* CuAu-ordered GaP0.5As0.5, point defect P_As^0, 32-atom cell: DFT-PBE average outward breathing displacement of the defect's nearest neighbours -0.068 angstrom, largest displacement magnitude among host-lattice atoms 0.068 angstrom
* Ag3AsS4 [P-43m], Bi substituting for As, 1 in 4: DFT-PBE substitution energy E_sub 0.1 eV
* AlN (aluminium nitride) [Fm-3m, cubic], (001) slab, 8.1 Å film: hybrid DFT (HSE06) calculated band gap 4.3 eV [lab value: bulk AlN (adamantine, P63mc): band gap = 6.2 eV (300 K)]
* Hf4ZrNbC2N4 [Amm2]: DFT-PBE N(E) within ~0.4 eV of E_F 0.275 states/eV per atom
* Hg3Zn3Se3Te2S [P31m]: r2SCAN+D3(BJ) mean atomic volume 27 Å3/atom
* Ag2GeS3 [Cmc21], (100) surface, 11.7 Å film: DFT (r2SCAN) electron affinity (EA) 4.3 eV
* ZrPCl [P3m1], sheet, 3 layers: WC (remark: doubtful) electron affinity (EA) 3.8 eV
* Mg3P2 (trimagnesium diphosphide) [Pn-3m, cubic], (111) slab, 6.9 Å film: DFT-PBEsol calculated direct gap E_g,dir 1.357 eV [lab value: bulk Mg3P2 (Ia-3): band gap = 1.6 eV (approximate value)]
* Mo2W [Fmmm, orthorhombic], (010) slab, 11.2 Å film: DFT-PBE specific surface energy 2.9 J/m2
* fcc scandium, point defect Ta_Sc, 1 in 27: DFT-PBEsol substitution energy E_sub 0.5 eV
* TiO2 [Pnma], (001) surface, 9.1 Å film: DFT-PBE specific surface energy 0.7 J/m2 [lab value: TiO2 (rutile, P42/mnm): mean surface energy = 2.2 J/m² (anhydrous surface)]
* ordered K0.5Na0.5 [Pm-3m, cubic]: DFT-PBE mean atomic volume 54 Å3/atom
* L12 ZrAl3 [Pm-3m]: EAM (force field) enthalpy of mixing ΔH_mix with respect to pure Fm-3m zirconium and Fm-3m aluminum 83.21 meV per atom
* BaS3Ta [P6_3/mmc, hexagonal], (10-10) slab, 5.9 Å film: DFT-PBEsol work function φ 2.9 eV
* Heusler FeCo2Ge [Fm-3m], (110) surface, 8.0 Å film: DFT-PBE (remark: doubtful: it includes the strain energy of another functional's geometry) specific surface energy 1.5 J/m2
* Al3CuTi2 [Cm, monoclinic], point defect Zn_Al (next to 4 Al, 2 Cu and 6 Ti), 16.7% Zn: DFT-PBE N(E) within ~0.4 eV of E_F 0.783 states/eV per atom